Simulation summary

| Crystal | Symmetry | Case | Method | Remark | Result |
|---|---|---|---|---|---|
| zincblende gallium bismuthide(110) | F-43m, No. 216 | t_film = 13.4 Å | DFT-PBEsol | doubtful | density of electronic states g(E) within roughly 0.2 eV on either side of the Fermi level 0.044 states/eV per atom |
| HfTi2N3(110) | I4/mmm, No. 139 | t_film = 8.7 Å | DFT-PBEsol | - | density of electronic states g(E) within roughly 0.2 eV on either side of the Fermi level 0.476 states/eV per atom |
| Hf2Zr3N5 | C2/m | (100) surface, 13.9 Å film | r2SCAN+SOC | - | density of electronic states g(E) within roughly 0.2 eV on either side of the Fermi level 0.290 states/eV per atom |
| ordered Hf0.25Ti0.75N(110) | P4/mmm, No. 123 | t_film = 6.5 Å | DFT-PBE | - | density of electronic states g(E) within roughly 0.2 eV on either side of the Fermi level 0.386 states/eV per atom |
| BaCu(10-10) | P63/mmc, No. 194 | t_film = 7.8 Å | DFT (LDA) | - | density of electronic states g(E) within roughly 0.2 eV on either side of the Fermi level 0.686 states/eV per atom |
| Nb2CN(10-10) | R-3m, No. 166 | t_film = 4.5 Å | DFT-PBEsol | - | density of electronic states g(E) within roughly 0.2 eV on either side of the Fermi level 0.656 states/eV per atom |
| Ti3O5 (trititanium pentoxide) | - | (001)-oriented slab, roughly 10 Å in thickness, outermost Ti sites occupied by W | DFT (r2SCAN) | - | density of electronic states g(E) within roughly 0.2 eV on either side of the Fermi level 0.470 states/eV per atom |
| VWN2(100) | Imm2, No. 44 | t_film = 9.8 Å | DFT-PBEsol | - | density of electronic states g(E) within roughly 0.2 eV on either side of the Fermi level 0.468 states/eV per atom |
| 2H-NbS2 | P63/mmc | sheet, 4 layers | DFT (r2SCAN) | - | density of electronic states g(E) within roughly 0.2 eV on either side of the Fermi level 0.837 states/eV per atom |
| Ti3CN2 | P-3m1, No. 164 | - | DFT-PBE | doubtful: the average over energy may be far from the value at the Fermi level itself, and can even change the other way | density of electronic states g(E) within roughly 0.2 eV on either side of the Fermi level 0.370 states/eV per atom |
| MnZnPd2(110) | Pmmm, No. 47 | t_film = 6.7 Å | DFT-PBE | - | density of electronic states g(E) within roughly 0.2 eV on either side of the Fermi level 0.423 states/eV per atom; spin polarization around the Fermi energy -18.56 %; highest spin moment of any atom 3.947 Bohr magnetons |
| RuZr | - | (110)-oriented slab, roughly 11 Å in thickness, outermost Ru sites occupied by Co | PBE+SOC | - | density of electronic states g(E) within roughly 0.2 eV on either side of the Fermi level 0.563 states/eV per atom |
| delta-WN | P-6m2 | (11-20) surface, 4.3 Å film | DFT-PBE | - | density of electronic states g(E) within roughly 0.2 eV on either side of the Fermi level 0.672 states/eV per atom |
| ScSbSTe2 | R3m, No. 160 | - | PBE+D3(BJ) | doubtful | density of electronic states g(E) within roughly 0.2 eV on either side of the Fermi level 0.019 states/eV per atom |
| RuRh | R-3m | (11-20) surface, 6.7 Å film | PW91 | - | density of electronic states g(E) within roughly 0.2 eV on either side of the Fermi level 1.508 states/eV per atom |
| ZrSe3 (zirconium triselenide) | P21/m, No. 11 | freestanding sheet, 2-layer stack | DFT-PBE | doubtful | density of electronic states g(E) within roughly 0.2 eV on either side of the Fermi level 0.102 states/eV per atom |